Calculated properties

PbHfS3 (space group R3c) by DFT-r2SCAN => net magnetization 0.00 μ_B/atom
Ti2PtBN (space group R-3m) by DFT-r2SCAN => net magnetization 0.00 μ_B/atom
rhombohedral MoN5Si2Ta (space group No. 160) by DFT-r2SCAN => net magnetization 0.00 μ_B/atom
monoclinic Ru3Zn (space group No. 12) by DFT-r2SCAN => net magnetization 0.00 μ_B/atom
rhombohedral Fe24SiTa27 (space group No. 166) by DFT-r2SCAN => net magnetization 0.00 μ_B/atom
rhombohedral CsPd3 (space group No. 148) by DFT-r2SCAN => net magnetization 0.00 μ_B/atom
rhombohedral Cu7Li13NaSn7 (space group No. 160) by r²SCAN+rVV10 => net magnetization 0.00 μ_B/atom
rhombohedral As2HfMg (space group No. 166) by DFT-r2SCAN => net magnetization 0.00 μ_B/atom
Ge5O8(OH)4 (space group P-1) by r²SCAN+rVV10 => net magnetization 0.00 μ_B/atom
orthorhombic GeOsSe (space group No. 31) by r²SCAN+rVV10 => net magnetization 0.00 μ_B/atom
monoclinic Ba5Mg2O16Si4Sr (space group No. 13) by PBE0 => net magnetization 0.00 μ_B/atom
monoclinic Cr2Si3Ti3 (space group No. 12) by DFT-r2SCAN => net magnetization 0.00 μ_B/atom
orthorhombic silver gallium disulfide by r²SCAN+rVV10 => net magnetization 0.00 μ_B/atom
tetragonal B4EuIr4 (space group No. 86) by DFT-r2SCAN (remark: the magnetic order is undecided) => net magnetization 0.00 μ_B/atom
Ti3Pt25 (space group P2/m) by DFT-r2SCAN => net magnetization 0.00 μ_B/atom
hexagonal BeCu3Mg2 (space group No. 194) by DFT-PBEsol => net magnetization 0.00 μ_B/atom
Au2SiTe3 (space group Cmc21) by DFT-HSE06 => net magnetization 0.00 μ_B/atom
cubic Bi4S8Ti (space group No. 216) by DFT-r2SCAN => net magnetization 0.00 μ_B/atom
triclinic Cd4S7SeZn4 (space group No. 1) by r²SCAN+rVV10 => net magnetization 0.00 μ_B/atom
cubic Cu4PtYb (space group No. 216) by DFT-r2SCAN => net magnetization 0.00 μ_B/atom
tetragonal Ni7Pt4Te (space group No. 139) by DFT-r2SCAN (remark: the magnetic order is undecided) => net magnetization 0.55 μ_B/atom
monoclinic Al2GaLi3S10Si10Zn4 (space group No. 8) by r²SCAN+rVV10 => net magnetization 0.00 μ_B/atom
MgCoAlO4 (space group P4122) by DFT-r2SCAN => net magnetization 0.00 μ_B/atom
trigonal AlNOZn (space group No. 156) by DFT-r2SCAN => net magnetization 0.00 μ_B/atom